Q: What does r²SCAN give for Al3Au6Sr2 in R-3c, No. 167?
A: The absorptive part of the interband relative permittivity at 3 eV is 9.4 and the absorptive part of the interband relative permittivity at 5 eV is 5.1.

Q: What does r2SCAN+U give for MnO4Sb in I41md, No. 109?
A: The absorptive part of the interband relative permittivity at 3 eV is 1.0 and the absorptive part of the interband relative permittivity at 5 eV is 3.6.

Q: What does r²SCAN give for LaMg9Ni3 in C2/m, No. 12?
A: The absorptive part of the interband relative permittivity at 3 eV is 10 and the absorptive part of the interband relative permittivity at 5 eV is 3.5.

Task: estimate the r²SCAN result for AgPtSc in Cmcm, No. 63.
Answer: absorptive part of the interband relative permittivity at 0.5 eV 29, absorptive part of the interband relative permittivity at 0.75 eV 27, absorptive part of the interband relative permittivity at 1 eV 26, absorptive part of the interband relative permittivity at 1.25 eV 22, absorptive part of the interband relative permittivity at 1.5 eV 21 and absorptive part of the interband relative permittivity at 2 eV 16

Q: What does r²SCAN give for CuHf4N3 in R-3m?
A: The absorptive part of the interband relative permittivity at 3 eV is 5.1 and the absorptive part of the interband relative permittivity at 5 eV is 5.3.

Q: What does r²SCAN give for Ga6PdSr in P4/mmm, No. 123?
A: The absorptive part of the interband relative permittivity at 3 eV is 15 and the absorptive part of the interband relative permittivity at 5 eV is 5.8.

Q: What does r²SCAN give for Au4CuSn2Sr in R-3m, No. 166?
A: The absorptive part of the interband relative permittivity at 0.5 eV is 54, the absorptive part of the interband relative permittivity at 0.75 eV is 50, the absorptive part of the interband relative permittivity at 1 eV is 41, the absorptive part of the interband relative permittivity at 1.25 eV is 33, the absorptive part of the interband relative permittivity at 1.5 eV is 20 and the absorptive part of the interband relative permittivity at 2 eV is 17.

Q: What does r²SCAN give for HgInNa in P-6m2, No. 187?
A: The absorptive part of the interband relative permittivity at 3 eV is 7.1 and the absorptive part of the interband relative permittivity at 5 eV is 2.5.

Q: What does r²SCAN give for Al2Ir3Ti in P4/mmm, No. 123?
A: The absorptive part of the interband relative permittivity at 0.5 eV is 23, the absorptive part of the interband relative permittivity at 0.75 eV is 15, the absorptive part of the interband relative permittivity at 1 eV is 7.5, the absorptive part of the interband relative permittivity at 1.25 eV is 10, the absorptive part of the interband relative permittivity at 1.5 eV is 19 and the absorptive part of the interband relative permittivity at 2 eV is 15.

Task: estimate the r²SCAN result for Ni2RhTi3 in P2/m, No. 10.
Answer: absorptive part of the interband relative permittivity at 3 eV 22 and absorptive part of the interband relative permittivity at 5 eV 12

Q: What does r²SCAN give for Ni2PPd in Cmcm, No. 63?
A: The absorptive part of the interband relative permittivity at 3 eV is 11 and the absorptive part of the interband relative permittivity at 5 eV is 6.5.

Task: estimate the r²SCAN result for AlCuZn in Pnma, No. 62.
Answer: absorptive part of the interband relative permittivity at 3 eV 17 and absorptive part of the interband relative permittivity at 5 eV 5.0

Task: estimate the r²SCAN result for AuSi3Th2 in P-6m2, No. 187.
Answer: absorptive part of the interband relative permittivity at 0.5 eV 53, absorptive part of the interband relative permittivity at 0.75 eV 38, absorptive part of the interband relative permittivity at 1 eV 30, absorptive part of the interband relative permittivity at 1.25 eV 32, absorptive part of the interband relative permittivity at 1.5 eV 27 and absorptive part of the interband relative permittivity at 2 eV 23

Task: estimate the r²SCAN result for Ga3Zn5 in Cmmm, No. 65.
Answer: absorptive part of the interband relative permittivity at 0.5 eV 92, absorptive part of the interband relative permittivity at 0.75 eV 37, absorptive part of the interband relative permittivity at 1 eV 20, absorptive part of the interband relative permittivity at 1.25 eV 25, absorptive part of the interband relative permittivity at 1.5 eV 18 and absorptive part of the interband relative permittivity at 2 eV 27

Q: What does r²SCAN give for La3Ni2Rh2Si4 in Immm, No. 71?
A: The absorptive part of the interband relative permittivity at 0.5 eV is 71, the absorptive part of the interband relative permittivity at 0.75 eV is 53, the absorptive part of the interband relative permittivity at 1 eV is 36, the absorptive part of the interband relative permittivity at 1.25 eV is 26, the absorptive part of the interband relative permittivity at 1.5 eV is 17 and the absorptive part of the interband relative permittivity at 2 eV is 13.

Q: What does r²SCAN give for FeGeIrRu in F-43m, No. 216?
A: The absorptive part of the interband relative permittivity at 3 eV is 21 and the absorptive part of the interband relative permittivity at 5 eV is 10.

Q: What does r²SCAN give for Sc4Rh2Pt in R-3m?
A: The absorptive part of the interband relative permittivity at 0.5 eV is 24, the absorptive part of the interband relative permittivity at 0.75 eV is 25, the absorptive part of the interband relative permittivity at 1 eV is 33, the absorptive part of the interband relative permittivity at 1.25 eV is 32, the absorptive part of the interband relative permittivity at 1.5 eV is 26 and the absorptive part of the interband relative permittivity at 2 eV is 20.

Task: estimate the r²SCAN result for CaNpO6Rb2 in Fm-3m, No. 225.
Answer: absorptive part of the interband relative permittivity at 0.5 eV 6.2, absorptive part of the interband relative permittivity at 0.75 eV 0.98, absorptive part of the interband relative permittivity at 1 eV 0.13, absorptive part of the interband relative permittivity at 1.25 eV 0.00, absorptive part of the interband relative permittivity at 1.5 eV 0.02 and absorptive part of the interband relative permittivity at 2 eV 0.57

Q: What does r²SCAN give for C2HfNb in P4/mmm, No. 123?
A: The absorptive part of the interband relative permittivity at 3 eV is 12 and the absorptive part of the interband relative permittivity at 5 eV is 11.

Q: What does r²SCAN give for CNbPV in P-6m2, No. 187?
A: The absorptive part of the interband relative permittivity at 0.5 eV is 58, the absorptive part of the interband relative permittivity at 0.75 eV is 41, the absorptive part of the interband relative permittivity at 1 eV is 39, the absorptive part of the interband relative permittivity at 1.25 eV is 35, the absorptive part of the interband relative permittivity at 1.5 eV is 25 and the absorptive part of the interband relative permittivity at 2 eV is 20.

Q: What does r²SCAN give for ordered Ta0.5Nb2.5W2 in P4/mmm, No. 123?
A: The absorptive part of the interband relative permittivity at 0.5 eV is 72, the absorptive part of the interband relative permittivity at 0.75 eV is 31, the absorptive part of the interband relative permittivity at 1 eV is 21, the absorptive part of the interband relative permittivity at 1.25 eV is 19, the absorptive part of the interband relative permittivity at 1.5 eV is 20 and the absorptive part of the interband relative permittivity at 2 eV is 21.

Q: What does r²SCAN give for CaInIrSn in C2/m, No. 12?
A: The absorptive part of the interband relative permittivity at 0.5 eV is 39, the absorptive part of the interband relative permittivity at 0.75 eV is 35, the absorptive part of the interband relative permittivity at 1 eV is 21, the absorptive part of the interband relative permittivity at 1.25 eV is 17, the absorptive part of the interband relative permittivity at 1.5 eV is 21 and the absorptive part of the interband relative permittivity at 2 eV is 13.

Task: estimate the r²SCAN result for Ti2NiIr2AuAl2 in P-4m2.
Answer: absorptive part of the interband relative permittivity at 3 eV 20 and absorptive part of the interband relative permittivity at 5 eV 11

Q: What does r2SCAN+rVV10 give for Pd4Sb12Sn in Im-3, No. 204?
A: The absorptive part of the interband relative permittivity at 3 eV is 18 and the absorptive part of the interband relative permittivity at 5 eV is 6.2.